Relaxed structures from a DFT study of P on C's site at the Si core of the basal 30° Shockley partial in SiC (P63mc)

They can include metastable forms and reference structures, such as a clean host or a free molecule. Learned potentials proposed many of the starting structures, and made any amorphous part.

The defect in the dipole's cell (C447PSi448, charge +1), relaxed in r2SCAN:
896
Lattice="19.1785 -20.1684 -0.681 18.2296 20.1684 0.7312 0 0 12.3107" pbc="T T T"
C 20.697 -0.303 0.016
Si 11.865 0.265 0.046
C 15.39 -0.329 0.087
C 17.272 -17.958 0.192
Si 20.836 -17.335 0.195
C 20.887 -15.445 0.249
C 20.891 -5.359 0.247
Si 19.095 -4.732 0.233
C 19.029 -2.834 0.167
C 24.429 -2.802 0.228
Si 15.483 -2.218 0.194
Si 20.776 -2.193 0.157
Si 26.218 -2.131 0.21
C 15.554 -15.434 0.285
Si 19.113 -14.812 0.259
C 19.139 -12.917 0.29
C 24.502 -12.932 0.315
Si 15.585 -12.288 0.324
Si 20.923 -12.298 0.292
C 15.592 -10.404 0.325
C 20.928 -10.405 0.303
Si 17.367 -9.774 0.302
Si 22.71 -9.781 0.33
C 17.36 -7.88 0.284
C 22.698 -7.882 0.33
Si 15.579 -7.261 0.299
Si 20.912 -7.254 0.288
C 15.559 -5.376 0.272
Si 13.777 -4.756 0.312
Si 24.471 -4.71 0.29
C 13.737 -2.863 0.276
Si 10.247 -2.318 0.336
C 13.806 -12.902 0.363
C 10.257 -10.388 0.427
C 26.29 -10.411 0.387
Si 12.036 -9.772 0.375
C 12.032 -7.891 0.356
Si 10.252 -7.284 0.417
Si 26.288 -7.221 0.395
C 10.248 -5.413 0.421
C 26.282 -5.298 0.36
Si 28.073 -9.776 0.452
C 28.069 -7.859 0.478
Si 8.478 -4.784 0.495
Si 29.906 -4.703 0.549
C 8.485 -2.907 0.535
C 31.679 -5.353 0.598
C 29.961 -2.805 0.617
Si 8.665 0.246 0.592
C 3.221 -2.845 0.666
Si 4.999 -2.223 0.65
Si 31.772 -2.191 0.696
C 5.074 -0.329 0.749
C 31.887 -0.296 0.839
Si 3.326 0.31 0.777
Si 35.426 0.321 0.838
Si 30.153 0.35 0.913
C 3.425 2.2 0.874
Si 7.05 2.784 0.938
C 8.847 2.113 0.99
C 30.205 2.245 1.025
Si 33.743 2.846 0.961
C 7.09 4.682 0.997
Si 5.303 5.332 0.965
Si 7.113 7.852 1.042
Si 28.484 2.976 1.14
Si 10.697 5.293 1.123
Si 32.02 5.377 1.069
C 10.691 7.208 1.125
C 28.492 4.83 1.161
Si 26.712 5.426 1.24
C 26.709 7.301 1.231
Si 12.473 7.85 1.207
Si 28.489 7.909 1.172
C 12.466 9.752 1.217
Si 24.927 10.403 1.227
C 24.929 12.282 1.223
Si 12.478 12.919 1.25
C 24.996 2.256 1.314
C 12.497 4.683 1.259
C 23.183 4.763 1.323
Si 16.074 5.352 1.328
Si 21.402 5.381 1.343
C 16.052 7.247 1.284
C 21.384 7.27 1.309
Si 17.827 7.879 1.304
Si 23.154 7.903 1.284
C 17.818 9.767 1.292
C 23.15 9.78 1.265
Si 14.251 10.388 1.262
Si 19.597 10.401 1.292
C 14.257 12.29 1.283
C 19.605 12.294 1.3
Si 17.83 12.915 1.309
Si 23.159 12.91 1.269
C 17.856 14.805 1.34
C 23.175 14.792 1.3
Si 16.086 15.438 1.34
Si 21.411 15.431 1.337
Si 25.071 0.36 1.44
C 14.338 2.19 1.423
C 19.7 2.223 1.429
Si 12.521 2.785 1.354
Si 17.91 2.843 1.428
Si 23.222 2.881 1.375
C 17.863 4.73 1.359
C 16.137 17.333 1.402
Si 17.927 17.963 1.418
C 23.337 -0.291 1.528
Si 19.792 0.33 1.539
C 18.005 19.858 1.496
C 18.05 -0.319 1.577
Si 14.445 0.3 1.6
C 19.932 -17.961 1.72
Si 18.169 -17.33 1.739
C 16.382 -2.846 1.735
C 21.721 -2.822 1.7
Si 18.131 -2.207 1.691
Si 23.492 -2.177 1.721
C 12.659 -0.352 1.694
C 18.216 -15.441 1.793
Si 16.448 -14.805 1.823
Si 21.792 -14.82 1.797
C 21.819 -12.92 1.828
Si 18.251 -12.293 1.834
C 18.258 -10.404 1.84
Si 20.035 -9.774 1.839
C 14.693 -7.881 1.846
C 20.026 -7.876 1.827
Si 18.242 -7.256 1.818
C 18.22 -5.367 1.782
C 23.576 -5.342 1.824
Si 16.434 -4.74 1.794
Si 21.775 -4.722 1.78
C 27.211 -2.72 1.819
Si 12.822 -2.234 1.807
C 16.471 -12.913 1.854
Si 12.925 -12.273 1.913
Si 23.607 -12.303 1.852
C 12.927 -10.396 1.906
C 23.611 -10.405 1.872
Si 14.701 -9.771 1.866
Si 25.394 -9.768 1.915
C 25.387 -7.851 1.922
Si 12.911 -7.266 1.883
Si 23.595 -7.242 1.866
C 12.892 -5.379 1.867
Si 11.111 -4.758 1.943
Si 27.196 -4.656 1.908
Si 9.364 -9.771 1.974
C 9.362 -7.897 1.961
Si 7.589 -7.274 2.022
Si 28.969 -7.228 2.036
C 7.598 -5.4 2.045
C 11.063 -2.832 1.95
C 28.978 -5.319 2.053
Si 5.838 -4.75 2.105
Si 7.664 -2.26 2.117
Si 29.063 -2.156 2.148
Si 32.589 -4.723 2.162
C 5.876 -2.857 2.163
C 32.642 -2.826 2.232
Si 2.351 -2.209 2.216
C 7.826 -0.368 2.195
Si 34.441 -2.201 2.269
C 2.421 -0.315 2.294
Si 0.67 0.318 2.316
Si 6.025 0.285 2.277
Si 27.639 0.554 2.348
C 34.526 -0.306 2.367
Si 32.77 0.332 2.403
C 6.125 2.172 2.445
Si 4.344 2.816 2.43
C 29.277 -0.29 2.455
C 32.848 2.221 2.495
C 4.394 4.709 2.488
Si 9.779 2.725 2.62
Si 31.097 2.865 2.565
C 9.791 4.643 2.626
C 31.127 4.753 2.613
Si 8.001 5.304 2.56
C 8.009 7.218 2.586
C 27.62 2.372 2.703
Si 29.373 5.423 2.692
C 29.377 7.299 2.702
Si 9.793 7.845 2.654
C 9.788 9.753 2.681
Si 11.572 10.389 2.746
Si 25.853 2.925 2.823
C 25.828 4.795 2.797
Si 13.393 5.329 2.8
Si 24.056 5.407 2.844
C 13.375 7.23 2.761
C 18.72 7.258 2.85
C 24.044 7.288 2.82
Si 15.154 7.866 2.811
Si 20.493 7.889 2.846
Si 25.819 7.909 2.776
C 15.145 9.759 2.807
C 20.486 9.773 2.829
C 25.816 9.781 2.758
Si 16.927 10.395 2.829
Si 22.262 10.406 2.809
C 11.571 12.299 2.773
C 16.934 12.291 2.843
C 22.268 12.292 2.811
Si 15.156 12.914 2.831
Si 20.497 12.916 2.839
C 11.605 2.135 2.897
C 22.352 2.239 2.929
C 15.189 4.715 2.868
C 20.526 4.742 2.893
Si 18.742 5.366 2.89
C 15.182 14.807 2.863
C 20.519 14.802 2.87
Si 18.752 15.436 2.888
C 18.799 17.329 2.946
C 26.054 -0.245 2.991
Si 22.436 0.347 3.044
C 17.033 2.209 2.976
Si 15.234 2.826 2.95
Si 20.571 2.857 2.952
C 15.397 -0.334 3.131
C 20.692 -0.306 3.092
Si 17.138 0.315 3.089
C 19.039 -2.833 3.239
Si 20.798 -2.195 3.213
C 17.272 -17.957 3.269
Si 20.837 -17.336 3.271
C 20.888 -15.445 3.326
Si 19.114 -14.812 3.337
C 15.559 -5.377 3.346
C 20.89 -5.357 3.322
Si 19.096 -4.731 3.309
C 13.735 -2.867 3.333
C 24.45 -2.79 3.259
Si 15.479 -2.221 3.258
Si 26.24 -2.115 3.282
Si 11.788 0.254 3.296
C 15.554 -15.433 3.361
C 13.807 -12.902 3.44
C 19.14 -12.916 3.368
C 24.501 -12.93 3.392
Si 15.585 -12.288 3.4
Si 20.925 -12.296 3.369
C 15.591 -10.404 3.399
C 20.931 -10.403 3.38
Si 17.366 -9.775 3.379
Si 22.712 -9.773 3.402
C 12.033 -7.891 3.433
C 17.359 -7.881 3.361
C 22.702 -7.869 3.397
Si 15.579 -7.262 3.376
Si 20.913 -7.251 3.363
C 26.282 -5.3 3.437
Si 13.778 -4.758 3.384
Si 24.478 -4.696 3.357
C 10.256 -10.386 3.504
C 26.289 -10.407 3.463
Si 12.036 -9.772 3.451
Si 28.072 -9.772 3.529
Si 10.252 -7.285 3.485
Si 26.287 -7.216 3.471
C 10.247 -5.415 3.491
C 28.068 -7.857 3.556
Si 8.475 -4.79 3.584
Si 29.9 -4.701 3.628
C 8.473 -2.917 3.646
Si 10.226 -2.317 3.597
C 31.676 -5.351 3.676
C 3.221 -2.845 3.737
C 29.942 -2.803 3.695
Si 5 -2.222 3.719
Si 31.759 -2.186 3.776
C 5.083 -0.328 3.792
Si 3.33 0.31 3.834
Si 8.592 0.261 3.841
C 31.865 -0.292 3.933
Si 35.428 0.322 3.916
C 3.428 2.2 3.948
Si 30.11 0.356 4.004
Si 7.035 2.799 4.023
Si 33.744 2.848 4.038
Si 5.3 5.337 4.043
C 8.811 2.136 4.086
C 30.207 2.243 4.108
C 7.082 4.691 4.076
Si 32.021 5.377 4.145
Si 7.112 7.854 4.119
C 10.216 -0.507 4.16
Si 28.479 2.935 4.224
C 28.488 4.808 4.242
Si 10.699 5.295 4.197
C 10.691 7.21 4.201
Si 28.488 7.911 4.249
C 12.502 4.688 4.33
Si 26.714 5.421 4.317
C 26.71 7.299 4.308
Si 12.473 7.851 4.284
C 12.466 9.752 4.294
C 23.15 9.78 4.343
Si 14.25 10.389 4.34
Si 24.927 10.403 4.304
C 24.93 12.284 4.299
Si 12.476 12.921 4.327
Si 23.159 12.911 4.345
C 24.996 2.267 4.389
Si 12.534 2.796 4.426
Si 23.223 2.881 4.442
C 17.862 4.728 4.436
C 23.182 4.763 4.397
Si 16.073 5.351 4.406
Si 21.403 5.381 4.419
C 16.051 7.246 4.362
C 21.384 7.27 4.386
Si 17.827 7.879 4.382
Si 23.154 7.903 4.361
C 17.818 9.767 4.37
Si 19.597 10.401 4.37
C 14.255 12.291 4.36
C 19.605 12.293 4.378
Si 17.83 12.915 4.386
C 17.856 14.804 4.418
C 23.175 14.793 4.373
Si 16.087 15.438 4.417
Si 21.412 15.431 4.412
Si 25.111 0.379 4.494
C 14.355 2.192 4.495
C 19.698 2.222 4.506
Si 17.908 2.841 4.505
C 16.141 17.333 4.478
Si 17.929 17.963 4.495
C 23.358 -0.282 4.58
Si 19.782 0.329 4.61
C 18.006 19.858 4.575
Si 23.495 -2.169 4.728
C 18.032 -0.318 4.654
Si 14.531 0.299 4.663
C 19.935 -17.962 4.798
Si 18.17 -17.331 4.816
Si 21.777 -4.721 4.849
C 16.371 -2.843 4.809
C 21.724 -2.819 4.765
Si 18.123 -2.207 4.759
C 12.844 -0.367 4.751
C 18.216 -15.441 4.871
Si 16.447 -14.805 4.901
Si 21.789 -14.816 4.875
C 16.47 -12.912 4.932
C 21.817 -12.918 4.906
Si 18.251 -12.293 4.912
Si 23.607 -12.303 4.928
C 18.257 -10.404 4.917
C 23.611 -10.405 4.946
Si 14.706 -9.777 4.944
Si 20.035 -9.775 4.915
C 14.704 -7.893 4.924
C 20.024 -7.877 4.901
Si 18.24 -7.256 4.893
Si 23.594 -7.242 4.935
C 12.926 -5.418 4.944
C 18.216 -5.366 4.857
C 23.577 -5.341 4.893
Si 16.429 -4.738 4.87
C 27.201 -2.73 4.898
Si 12.868 -2.261 4.882
Si 12.925 -12.271 4.989
C 12.928 -10.394 4.983
Si 25.394 -9.767 4.992
C 9.365 -7.889 5.04
C 25.388 -7.849 5
Si 12.928 -7.286 4.961
Si 11.151 -4.837 5.018
Si 27.193 -4.658 4.983
C 11.164 -3.009 5.02
Si 9.366 -9.768 5.052
Si 7.588 -7.276 5.101
Si 28.969 -7.228 5.113
C 7.59 -5.405 5.125
C 28.975 -5.321 5.132
Si 5.829 -4.756 5.183
Si 32.591 -4.724 5.237
C 5.843 -2.87 5.243
Si 7.601 -2.252 5.199
Si 29.034 -2.145 5.222
C 32.649 -2.829 5.3
Si 2.357 -2.21 5.294
Si 34.445 -2.201 5.341
C 7.614 -0.359 5.295
C 2.439 -0.315 5.37
C 34.532 -0.306 5.44
Si 0.678 0.316 5.394
Si 5.928 0.301 5.368
C 29.167 -0.261 5.515
Si 32.782 0.334 5.47
C 6.101 2.186 5.525
Si 4.333 2.828 5.51
C 32.852 2.222 5.572
Si 31.102 2.869 5.637
C 4.388 4.717 5.566
Si 8.003 5.305 5.636
Si 9.798 2.738 5.687
C 9.796 4.65 5.702
C 31.128 4.755 5.689
C 8.009 7.218 5.662
Si 9.794 7.845 5.731
C 27.593 2.381 5.773
Si 29.375 5.429 5.759
C 13.374 7.228 5.839
C 29.378 7.302 5.776
C 9.788 9.753 5.758
C 25.816 9.782 5.835
Si 11.572 10.39 5.824
C 10.242 -0.516 5.899
Si 25.84 2.938 5.896
C 15.188 4.714 5.948
C 25.822 4.804 5.876
Si 13.392 5.325 5.88
Si 24.051 5.409 5.921
C 18.72 7.259 5.927
C 24.042 7.289 5.898
Si 15.153 7.866 5.889
Si 20.493 7.889 5.923
Si 25.818 7.91 5.853
C 15.145 9.758 5.884
C 20.486 9.773 5.907
Si 16.927 10.395 5.906
Si 22.263 10.406 5.887
C 11.571 12.299 5.851
C 16.934 12.291 5.92
C 22.27 12.294 5.888
Si 15.157 12.914 5.908
Si 20.497 12.917 5.917
C 15.184 14.806 5.94
C 20.52 14.803 5.948
C 25.952 -0.278 6.046
C 11.636 2.153 5.956
C 22.353 2.251 5.999
Si 15.231 2.825 6.031
Si 20.57 2.86 6.027
C 20.525 4.744 5.97
Si 18.742 5.367 5.967
Si 18.754 15.436 5.966
C 18.802 17.331 6.024
Si 22.437 0.372 6.087
Si 27.599 0.565 6.133
C 17.032 2.208 6.058
C 15.39 -0.329 6.243
C 20.697 -0.304 6.159
Si 11.865 0.265 6.202
Si 17.137 0.315 6.186
C 17.271 -17.957 6.347
C 19.028 -2.835 6.306
C 24.425 -2.799 6.293
Si 15.483 -2.218 6.349
Si 20.775 -2.194 6.263
Si 26.214 -2.126 6.345
Si 20.836 -17.335 6.351
C 15.553 -15.434 6.44
C 20.887 -15.445 6.404
Si 19.113 -14.812 6.415
C 19.139 -12.917 6.446
Si 20.923 -12.298 6.447
C 17.36 -7.88 6.44
Si 20.912 -7.254 6.436
C 15.559 -5.376 6.427
C 20.891 -5.359 6.394
Si 19.095 -4.732 6.382
Si 24.469 -4.707 6.426
C 13.737 -2.863 6.431
C 13.806 -12.902 6.519
C 24.502 -12.932 6.469
Si 15.585 -12.288 6.48
C 15.592 -10.404 6.48
C 20.928 -10.406 6.457
C 26.29 -10.41 6.539
Si 12.036 -9.772 6.531
Si 17.367 -9.774 6.457
Si 22.709 -9.781 6.474
C 12.032 -7.891 6.511
C 22.697 -7.883 6.462
Si 15.579 -7.261 6.454
Si 26.286 -7.219 6.549
C 26.28 -5.293 6.519
Si 13.778 -4.756 6.467
Si 10.247 -2.319 6.492
C 10.257 -10.388 6.582
Si 28.073 -9.774 6.607
C 28.068 -7.857 6.634
Si 10.252 -7.284 6.572
C 10.248 -5.413 6.577
Si 8.478 -4.784 6.651
Si 29.908 -4.702 6.698
C 8.485 -2.907 6.691
C 29.968 -2.803 6.748
Si 8.665 0.246 6.747
C 31.68 -5.353 6.752
C 3.221 -2.845 6.822
Si 4.999 -2.223 6.806
Si 31.776 -2.191 6.84
C 5.073 -0.329 6.904
Si 3.326 0.31 6.933
C 31.888 -0.295 6.991
Si 35.426 0.321 6.993
C 3.425 2.2 7.029
Si 30.155 0.352 7.061
C 8.847 2.113 7.145
Si 7.05 2.784 7.093
Si 33.743 2.847 7.116
Si 5.303 5.332 7.12
C 30.206 2.248 7.178
C 7.09 4.682 7.151
Si 32.019 5.377 7.223
Si 7.113 7.852 7.195
Si 28.488 2.988 7.289
C 28.493 4.838 7.314
Si 10.698 5.294 7.277
C 10.691 7.209 7.279
Si 28.489 7.909 7.326
C 12.497 4.683 7.414
Si 26.712 5.429 7.394
C 16.052 7.247 7.439
C 26.709 7.303 7.386
Si 12.473 7.851 7.361
Si 23.153 7.902 7.439
C 12.466 9.752 7.371
C 17.818 9.767 7.448
C 23.149 9.779 7.421
Si 14.251 10.388 7.417
Si 19.597 10.401 7.447
Si 24.926 10.402 7.382
C 14.257 12.29 7.437
C 24.929 12.282 7.378
Si 12.479 12.92 7.403
Si 23.159 12.91 7.425
C 25 2.26 7.471
Si 12.521 2.785 7.51
Si 23.221 2.876 7.525
C 17.864 4.729 7.514
C 23.182 4.758 7.477
Si 16.075 5.352 7.483
Si 21.402 5.379 7.497
C 21.384 7.269 7.465
Si 17.827 7.879 7.46
C 19.605 12.293 7.455
Si 17.83 12.915 7.464
C 17.856 14.805 7.495
C 23.175 14.792 7.456
Si 16.086 15.438 7.494
Si 21.411 15.431 7.492
Si 23.372 -2.094 7.638
Si 25.083 0.368 7.584
C 14.339 2.19 7.578
C 19.704 2.221 7.583
Si 17.913 2.842 7.582
C 16.138 17.333 7.555
Si 17.928 17.963 7.572
C 18.054 -0.32 7.73
C 23.324 -0.245 7.652
Si 19.796 0.329 7.686
C 18.005 19.858 7.651
C 21.683 -2.823 7.824
Si 18.137 -2.208 7.84
C 12.66 -0.352 7.85
Si 14.447 0.299 7.756
C 19.932 -17.961 7.876
Si 18.168 -17.33 7.894
C 18.215 -15.441 7.948
C 18.223 -5.365 7.936
Si 16.435 -4.739 7.948
Si 21.771 -4.731 7.925
C 16.387 -2.846 7.888
Si 16.447 -14.806 7.979
Si 21.792 -14.821 7.952
C 16.47 -12.913 8.009
C 21.818 -12.921 7.984
Si 18.251 -12.293 7.989
Si 23.606 -12.304 8.006
C 18.258 -10.403 7.995
C 23.609 -10.405 8.023
Si 14.701 -9.771 8.022
Si 20.036 -9.774 7.994
C 14.694 -7.88 8.002
C 20.029 -7.874 7.98
Si 12.911 -7.266 8.038
Si 18.244 -7.255 7.972
Si 23.586 -7.279 8
C 12.892 -5.379 8.022
C 23.568 -5.385 7.955
C 27.263 -2.718 7.956
Si 12.823 -2.234 7.963
Si 12.925 -12.272 8.068
C 12.927 -10.396 8.061
Si 9.364 -9.772 8.13
Si 25.395 -9.778 8.068
C 9.362 -7.897 8.117
C 25.389 -7.864 8.076
Si 11.111 -4.758 8.099
Si 27.207 -4.664 8.061
C 11.064 -2.832 8.106
Si 7.589 -7.275 8.177
Si 28.975 -7.232 8.189
C 7.598 -5.4 8.2
C 28.985 -5.321 8.208
Si 5.838 -4.75 8.26
Si 32.59 -4.724 8.316
C 5.876 -2.857 8.319
Si 7.664 -2.26 8.272
Si 29.109 -2.156 8.283
C 32.643 -2.825 8.383
Si 2.35 -2.209 8.371
Si 34.442 -2.201 8.422
C 7.826 -0.368 8.35
C 2.421 -0.315 8.449
Si 6.025 0.285 8.432
C 34.526 -0.306 8.521
Si 0.669 0.318 8.472
Si 27.662 0.591 8.488
C 29.283 -0.287 8.609
Si 32.771 0.332 8.557
C 6.125 2.172 8.6
Si 4.344 2.816 8.585
C 4.394 4.71 8.643
C 32.848 2.221 8.65
Si 31.098 2.866 8.72
Si 8.001 5.304 8.714
C 8.009 7.217 8.74
Si 9.779 2.725 8.775
C 9.791 4.643 8.781
C 31.126 4.753 8.769
Si 29.373 5.425 8.848
Si 9.794 7.842 8.807
C 9.791 9.748 8.833
C 27.63 2.395 8.855
C 13.375 7.23 8.916
C 29.377 7.3 8.858
Si 25.818 7.909 8.932
C 25.815 9.78 8.914
Si 11.573 10.387 8.901
C 11.575 12.297 8.927
Si 25.856 2.931 8.98
C 15.19 4.714 9.023
C 20.526 4.741 9.049
C 25.828 4.799 8.953
Si 13.394 5.329 8.955
Si 18.742 5.365 9.045
Si 24.054 5.405 9
C 18.72 7.258 9.005
C 24.043 7.287 8.976
Si 15.154 7.866 8.966
Si 20.493 7.889 9.001
C 15.145 9.759 8.962
C 20.486 9.773 8.985
Si 16.927 10.395 8.984
Si 22.262 10.406 8.964
C 16.934 12.291 8.998
C 22.268 12.292 8.966
Si 15.157 12.914 8.986
Si 20.496 12.916 8.994
C 15.183 14.807 9.018
C 20.518 14.802 9.025
Si 18.752 15.436 9.043
C 11.605 2.135 9.052
C 17.035 2.208 9.131
C 22.354 2.239 9.086
Si 15.235 2.825 9.105
Si 20.571 2.857 9.108
C 18.798 17.329 9.101
C 20.693 -0.307 9.248
C 26.089 -0.204 9.153
Si 17.142 0.314 9.244
Si 22.429 0.354 9.203
C 15.4 -0.334 9.287
C 17.271 -17.957 9.424
Si 20.837 -17.336 9.427
C 19.042 -2.832 9.395
P 24.47 -2.779 9.406
Si 15.484 -2.221 9.414
Si 20.796 -2.19 9.368
C 15.554 -15.434 9.517
C 20.888 -15.445 9.482
Si 19.113 -14.812 9.492
C 19.139 -12.917 9.523
C 24.5 -12.929 9.547
Si 20.923 -12.298 9.524
C 20.929 -10.405 9.536
Si 17.367 -9.774 9.534
C 17.361 -7.88 9.516
Si 15.58 -7.262 9.531
Si 20.915 -7.253 9.518
C 15.561 -5.376 9.502
C 20.895 -5.351 9.477
Si 24.486 -4.947 9.523
Si 13.779 -4.758 9.539
Si 19.096 -4.729 9.464
C 13.739 -2.867 9.488
Si 26.501 -2.011 9.466
Si 11.788 0.254 9.451
C 13.807 -12.902 9.596
Si 15.585 -12.288 9.556
C 15.592 -10.403 9.555
C 26.291 -10.412 9.618
Si 12.036 -9.772 9.607
Si 22.71 -9.781 9.557
C 12.033 -7.891 9.589
C 22.702 -7.879 9.552
Si 10.252 -7.286 9.64
Si 26.309 -7.262 9.627
C 10.247 -5.415 9.647
C 26.315 -5.353 9.595
C 10.256 -10.387 9.66
Si 28.08 -9.786 9.685
C 28.084 -7.877 9.711
Si 8.475 -4.79 9.74
C 31.68 -5.353 9.831
Si 29.907 -4.703 9.783
C 8.473 -2.917 9.801
Si 10.226 -2.317 9.753
C 3.221 -2.845 9.893
C 29.955 -2.803 9.851
Si 5 -2.222 9.875
Si 31.768 -2.186 9.931
C 5.083 -0.328 9.947
Si 3.33 0.31 9.99
Si 8.592 0.261 9.996
C 31.868 -0.292 10.089
Si 35.428 0.321 10.071
C 3.428 2.2 10.103
Si 30.114 0.358 10.162
C 8.812 2.137 10.241
Si 7.035 2.799 10.178
Si 33.743 2.847 10.193
C 7.082 4.692 10.231
Si 5.3 5.337 10.198
C 10.216 -0.507 10.315
C 30.209 2.244 10.264
Si 32.021 5.377 10.301
Si 7.112 7.85 10.274
Si 28.482 2.938 10.384
C 28.488 4.81 10.4
Si 10.699 5.294 10.352
C 10.691 7.209 10.356
Si 12.474 7.85 10.439
Si 28.488 7.911 10.405
C 12.467 9.751 10.449
C 24.997 2.269 10.545
C 12.502 4.687 10.485
Si 26.715 5.422 10.474
C 16.051 7.246 10.517
C 21.384 7.269 10.542
C 26.71 7.299 10.464
Si 17.827 7.879 10.537
Si 23.153 7.902 10.516
C 17.818 9.767 10.525
C 23.15 9.78 10.498
Si 14.251 10.388 10.495
Si 19.597 10.401 10.525
Si 24.927 10.403 10.46
C 14.257 12.289 10.515
C 19.605 12.293 10.533
C 24.929 12.284 10.455
Si 12.479 12.919 10.482
Si 17.83 12.915 10.542
Si 23.159 12.911 10.5
C 23.175 14.793 10.529
C 14.355 2.192 10.65
Si 12.535 2.795 10.581
Si 23.221 2.879 10.604
C 17.862 4.728 10.592
C 23.181 4.761 10.554
Si 16.073 5.35 10.561
Si 21.402 5.381 10.575
C 17.856 14.804 10.573
Si 16.087 15.437 10.573
Si 21.411 15.431 10.568
C 16.138 17.333 10.634
Si 25.116 0.386 10.664
C 19.701 2.221 10.663
Si 17.909 2.84 10.661
Si 17.928 17.963 10.651
C 18.006 19.858 10.73
C 18.036 -0.318 10.811
C 23.345 -0.246 10.765
Si 14.532 0.298 10.818
Si 19.786 0.328 10.772
Si 18.13 -2.207 10.921
C 12.845 -0.367 10.906
C 19.934 -17.962 10.953
Si 18.17 -17.331 10.972
C 18.216 -15.442 11.026
Si 21.789 -14.817 11.031
C 18.219 -5.364 11.014
Si 16.43 -4.738 11.027
Si 21.773 -4.729 11.016
C 16.376 -2.842 10.966
C 21.688 -2.821 10.952
Si 12.869 -2.261 11.036
Si 16.447 -14.806 11.057
C 16.47 -12.912 11.087
C 21.816 -12.919 11.062
Si 12.925 -12.272 11.146
Si 18.251 -12.293 11.067
Si 23.605 -12.304 11.085
C 12.928 -10.395 11.139
C 18.258 -10.403 11.073
C 23.609 -10.405 11.105
Si 14.706 -9.777 11.099
Si 20.036 -9.774 11.072
C 14.704 -7.893 11.079
C 20.028 -7.874 11.058
Si 12.928 -7.286 11.116
Si 18.242 -7.255 11.05
Si 23.588 -7.28 11.111
C 12.926 -5.418 11.099
C 23.568 -5.386 11.077
Si 27.207 -4.674 11.144
C 27.256 -2.726 11.083
Si 23.384 -2.089 11.116
Si 9.366 -9.768 11.208
Si 25.396 -9.778 11.15
C 9.365 -7.889 11.195
C 25.391 -7.865 11.157
Si 11.152 -4.838 11.173
C 11.165 -3.009 11.175
Si 7.588 -7.276 11.256
Si 28.975 -7.236 11.27
C 7.59 -5.405 11.28
C 28.983 -5.327 11.287
Si 5.829 -4.756 11.339
Si 32.591 -4.725 11.394
C 5.843 -2.87 11.398
Si 7.601 -2.252 11.354
Si 2.357 -2.21 11.449
Si 29.072 -2.146 11.4
C 32.646 -2.829 11.462
Si 34.443 -2.201 11.5
C 7.614 -0.359 11.451
C 2.439 -0.314 11.525
Si 0.678 0.316 11.549
Si 5.928 0.301 11.524
C 34.532 -0.306 11.597
Si 32.782 0.333 11.628
C 29.172 -0.26 11.674
C 6.101 2.186 11.68
C 32.852 2.222 11.728
Si 4.333 2.828 11.665
C 4.388 4.717 11.721
Si 9.798 2.737 11.842
Si 31.102 2.867 11.796
C 31.128 4.754 11.846
Si 8.003 5.305 11.792
C 8.009 7.217 11.819
C 27.593 2.373 11.931
C 9.797 4.65 11.858
Si 29.375 5.427 11.918
C 29.378 7.301 11.933
Si 9.795 7.841 11.888
C 9.791 9.748 11.916
C 25.823 4.802 12.032
Si 13.391 5.325 12.036
C 13.374 7.228 11.995
Si 15.153 7.865 12.044
Si 25.818 7.91 12.009
C 15.144 9.758 12.04
C 25.816 9.782 11.991
Si 11.573 10.387 11.98
Si 22.263 10.406 12.042
C 11.575 12.296 12.007
C 22.269 12.294 12.044
C 10.242 -0.516 12.054
C 11.636 2.154 12.111
Si 25.84 2.936 12.055
C 15.188 4.714 12.104
C 20.525 4.745 12.126
Si 18.742 5.367 12.123
Si 24.052 5.409 12.078
C 18.72 7.259 12.083
C 24.042 7.289 12.053
Si 20.493 7.889 12.079
C 20.486 9.773 12.062
Si 16.926 10.395 12.062
C 16.934 12.291 12.076
Si 15.157 12.914 12.064
Si 20.497 12.917 12.072
C 15.184 14.806 12.096
C 20.52 14.803 12.103
Si 18.753 15.436 12.121
C 25.949 -0.286 12.203
C 17.032 2.208 12.213
C 22.351 2.253 12.169
Si 15.231 2.825 12.186
Si 20.568 2.862 12.187
C 18.801 17.331 12.179
Si 17.137 0.315 12.343
Si 22.435 0.376 12.29
Si 27.597 0.556 12.299
